Q: What does r2SCAN+rVV10 give for a single Sb adatom on freestanding graphene with a four-atom hole (one C and its three neighbours) passivated by one H per rim atom (6 rim atoms) (adsorption configuration, supercell of 74 atoms excluding the adatom)?
A: The adatom-side work function is 4.09 eV.

Q: What does binary-encounter-Bethe (BEB) theory on Hartree-Fock orbitals with an ωB97M-V threshold give for gaseous tBuNH2 (name: tert-butylamine) (remark: not checked against measurements)?
A: The σ_ion (total, electron impact, 70 eV) is 13.2 Å², the σ_ion (total, electron impact, 100 eV) is 12.9 Å², the σ_ion (total, electron impact, 200 eV) is 10.3 Å², the σ_ion (total, electron impact, 500 eV) is 6.06 Å² and the σ_ion (total, electron impact, 1000 eV) is 3.67 Å².

Q: What does r2SCAN+rVV10//rev-vdW-DF2 give for CH3Br(ads) → CH3(ads) + Br(ads) on TiN(100) with mixed N/Ti termination (remark: the same calculation in rev-vdW-DF2 missed its lab check)?
A: The activation energy from the adsorbed reactant is 0.14 eV and the apparent activation barrier, referenced to the gas-phase reactant is -0.44 eV.

Task: estimate the ωB97X-D3(BJ) result for the IrClF5···SiH2ClF product complex formed by gas-phase ligand exchange between IrF6 and SiH2Cl2 (spin-3/2 state).
Answer: entropy relative to the separated reactants at 298 K and 1 bar -131.2 J/(mol K), F–Si distance for the extra bond between the two reactants 1.90 Å, F–Si Mayer BO (additional inter-reactant bond) 0.51, overall charge on the first reactant's atoms by Hirshfeld (stockholder) partitioning -0.31 e and excess of spin-up over spin-down electrons on the first reactant's atoms 2.06

Q: What does HSE06 on r2SCAN+rVV10 geometries give for zinc blende GaN doped with 8.33% Nd on the cation sites (σ = 0, single SQS configuration, Ga44Nd4N48) (remark: not checked against measurements; sensitive to the k-mesh or electronic state)?
A: The ΔE relative to wurtzite is 27.3 meV per formula unit.

Q: What does HSE06 ΔSCF on r2SCAN+rVV10 geometries give for an N atom (bonded to 2 C and Ti; one of 4 alike) of gaseous tetrakis(ethylmethylamido)titanium (Ti(NEtMe)4) (free molecule)?
A: The N 1s core-electron binding energy (CEBE) relative to vacuum after calibration to a single measured line is 402.66 eV and the ΔBE(N 1s) vs. gas-phase NH3 (reference N bonded to 3 H) is -2.86 eV.

Task: estimate the LAK on r2SCAN geometries result for an O atom (bonded to 2 In and 3 Zn at 1.98 to 2.32 Å) in amorphous InGaZnO4 of low density (5.53 g/cm³) (defect-free, quenched sample 4) (remark: such values missed their lab check; a learned potential made the glass).
Answer: ¹⁷O QCC (C_Q) -1.48 MHz

Task: estimate the ωB97M-V/SMD//B3LYP-D4 result for the second intermediate in the aqueous cleavage of the Si-O bond of SiF3-OPO(OH)2 (a cluster model of phosphosilicate glass) by water (helped by H3PO4) (3 further explicit waters, etchant at 1 mol/L, associative path; at this point: adduct).
Answer: Si(central)–O(leaving) Wiberg index 0.61, IAO partial charge of the central Si 2.02 e and net atomic charge of the leaving O from IAO population analysis -0.97 e

Q: What does r2SCAN with a full core hole give for an O atom (neighbours Zn at 1.99 Å (which has 4 O), In at 2.06 Å (4 O), In at 2.18 Å (5 O), In at 2.44 Å (5 O); 2.7 Å from the defect) at an O vacancy (charge 0; the missing O was bonded to 2 In and 1 Zn; nearest metals Zn at 1.6 Å, In at 1.9 Å, In at 2.3 Å, Zn at 2.7 Å and Zn at 3.1 Å) in amorphous In-Zn-O with In:Zn = 1:3 (broadened by 1 eV, energy scale aligned to the experimental peak of ZnO) (remark: not checked against measurements; a learned potential made the glass; it may ionize in a larger cell)?
A: The O K-edge peak absorption cross section (single peak) is 1.09 Mb.

Q: What does RPBE on r2SCAN geometries give for amorphous W39Si23N38 with one W atom replaced by Al (averaged over the different sites) (remark: not checked against measurements; a learned potential made the glass)?
A: The E_sub (vs. bulk Al and bulk W) is -0.42 eV.

Task: estimate the B2GP-PLYP-D3(BJ)//ωB97X-D3(BJ) result for the gas-phase ion-pair formation e⁻ + FeCp(OH) → Fe(OH)⁺ + Cp⁻ + e⁻ (remark: not checked against measurements).
Answer: thermodynamic threshold energy at 0 K 9.37 eV

Task: estimate the transition-state theory on HSE06-D3(BJ)//r2SCAN+rVV10 result for HfCl4 adsorbed on NH2/NH-terminated amorphous Si3N4 (4.3 NH2/nm², 4.3 NH/nm²) (simulation cell cross-section 1.16 nm²) (remark: not checked against measurements; one patch of a glass that a learned potential made; the slab has a lower form).
Answer: activation energy for molecular desorption from the Arrhenius equation at 250 °C 2.23 eV, log10 of the rate constant for non-dissociative desorption in s⁻¹ at 150 °C -8.9, log10 of the rate constant for non-dissociative desorption in s⁻¹ at 250 °C -3.8, log10 of the rate constant for non-dissociative desorption in s⁻¹ at 350 °C -0.3 and log10 of the rate constant for non-dissociative desorption in s⁻¹ at 450 °C 2.1

Task: estimate the ωB97X-D3(BJ) result for the gas-phase reaction Hf(CH3O)(MeCp)2(CH3) + C6H5OH → Hf(OC6H5)(MeCp)2(CH3) + CH3OH (second reactant: a molecular model of a phenolic hydroxyl; surface modeled: an oxidised carbon mask, or a resist).
Answer: Hf–O bond distance (reacting bond, first reactant) 1.95 Å, Mayer's bond order for the reacting hafnium-oxygen bond in the first-listed reactant 1.03, Hirshfeld atomic charge on hafnium in reactant 1 0.56 e, R_H–O (reacting bond in reactant 2) 0.96 Å and BO_Mayer(H–O) of the reacting bond in reactant 2 0.96

Q: What does HSE06-D3(BJ)//r2SCAN+rVV10 give for the reaction O-[C4H12NSi]* + RuCp2 → O-Ru(C5H5)* + [C4H12NSi]C5H5 (RuCp2 = bis(cyclopentadienyl)ruthenium) at a full inhibitor layer of bis(dimethylamino)dimethylsilane (bound by SiMe2(NMe2)2 + H* → SiC4H12N* + C2H7N; 0.7 per nm²) on SiOCH, modeled as methylated amorphous SiO2 with 2.8 Si-CH3 and 1.4 OH per nm² (simulation cell cross-section 1.45 nm²) (remark: not checked against measurements; a higher saddle may lie on the way; one patch of a glass that a learned potential made; the slab may have a lower form)?
A: The ETS relative to the separated reactants is 3.21 eV and the activation barrier relative to the adsorbed state is 3.92 eV.

Task: estimate the one-shot HSE06 on r2SCAN+rVV10 orbitals and geometries result for a free-standing (111) slab of polar orthorhombic (Pca21) HfO2 with 5 cation layers (biaxially strained by -3%, positive and negative faces capped with OH⁻ and H⁺ respectively, 1 of each per 42 Å² cell, polar axis [001]) (remark: this method missed its lab check; sensitive to the arrangement of H; the k-mesh can miss a band edge).
Answer: ionisation potential from the bulk valence band maximum at the positively polarised face 7.51 eV and ionisation energy from the bulk band edge (polarisation's negative face) 7.47 eV

Q: What does r2SCAN+rVV10 give for wurtzite GaN with Zn on 6.25% of the cation sites and W on 2.08% of the cation sites (stress-free, one quasi-random Ga44Zn3WN48 cell) (remark: not checked against measurements)?
A: The thickness-extensional coupling factor squared, k_t² is 1.6 %.

Q: What does a collision-limit estimate on ωB97M(2)//PBE0-D3(BJ) with Lindemann falloff give for the gas-phase reaction SiI(CH3)3 → SiI(CH3)2 + CH3 (remark: not checked against measurements)?
A: The decadic logarithm of the maximum rate coefficient in s⁻¹ at 300 °C in 100 Pa of N2 is -16.3.

Q: What does HSE06 give for Zr replacing Al (Zr_Al) in sapphire (aluminum(III) oxide) (charge 0, spin 1/2, about C1 symmetry, nucleus: Zr with 6 O at 1.99 to 2.19 Å, part of the defect and with the most spin) (remark: hardly checked against measurements for such a metal; the orbital term is left out, and may be large; the isotropic part lacks core polarization)?
A: The anisotropic component (A∥ − A_iso)/2 of the ⁹¹Zr hyperfine tensor is 27.7 MHz.

Q: What does r2SCAN give for an O atom (bonded to 1 In, 1 Ga and 1 Zn; 2.25 Å from the defect) at an O vacancy holding two H (charge +2; as one H on metal and a hydroxyl; the missing O was bonded to 1 Ga and 3 Zn; nearest metals Ga at 1.8 Å, Zn at 2.1 Å, Zn at 2.3 Å, Zn at 2.8 Å and Zn at 3.3 Å) in amorphous 1:3:6 indium-gallium-zinc oxide (remark: such values missed their lab check; a learned potential made the glass; the structure isn't a minimum in HSE06)?
A: The ¹⁷O QCC (C_Q) is 3.94 MHz and the asymmetry ηQ of the quadrupole coupling tensor is 0.24.

Q: What does r2SCAN give for Ca-substituted polar orthorhombic HfO2 with Ca on 9.38% of cation sites and 4.69% of the O sites vacant to compensate it (σ = 0, single SQS configuration, Hf29Ca3O61) (remark: not checked against measurements; the polar phase is strongly distorted; a more distorted form of the stress-free polar phase is lower)?
A: The unit-cell edge length a is 5.214 Å, the b is 5.071 Å and the cell parameter c is 5.113 Å.

Task: estimate the CCSD(T)//ωB97X-D3(BJ) result for the gas-phase dissociative ionization e⁻ + iPr-fmd → (CH3)2CHNCHNC(CH3)2⁺ + H + 2 e⁻ (parent molecule: the neutral radical of the N,N'-diisopropylformamidinato ligand) (remark: not checked against measurements).
Answer: thermodynamic threshold energy at 0 K 9.66 eV

Task: estimate the LAK on r2SCAN geometries result for a Zn atom (bonded to 4 O; 3.99 Å from the defect) at an O vacancy (charge +2; the missing O was bonded to 4 Zn; nearest metals Zn at 2.3 Å, Zn at 2.7 Å, Zn at 2.8 Å, Zn at 3.4 Å and Zn at 3.7 Å) in amorphous Ga-Zn-O with Ga:Zn = 1:5 (remark: such values missed their lab check; a learned potential made the glass; the sign means little, as η is near 1).
Answer: QCC C_Q for Zn-67 17.2 MHz

Q: What does DD-RSH-CAM give for interstitial Au in diamond-cubic Ge in Fd-3m (remark: the guest may have taken a host atom's site)?
A: The distance between Au and its nearest neighbor Ge in the -1 charge state is 2.34 Å.

Q: What does harmonic transition-state theory on optB88-vdW//rev-vdW-DF2 give for the reaction Ru(EtCp)(dmpd)* + H* → Ru(dmpd)* + EtCpH* on Ru(10-15) (EtCpH: 1-ethylcyclopentadiene, dmpd: 2,4-dimethylpentadienyl) (remark: the same calculation in rev-vdW-DF2 missed its lab check on barriers; the path may rise further; the barrier may be far too high, as the path may not begin at the reactant's lowest pose; only an estimate, as no saddle converged)?
A: The log10 of the forward rate constant in s⁻¹ at 200 °C, per site at unit coverages is -5.4, the log10 of the forward rate constant in s⁻¹ at 300 °C, per site at unit coverages is -2.2, the log10 of the forward rate constant in s⁻¹ at 400 °C, per site at unit coverages is 0.1 and the log10(k_rev/s⁻¹) at 300 °C, per site at unit coverages is -12.4.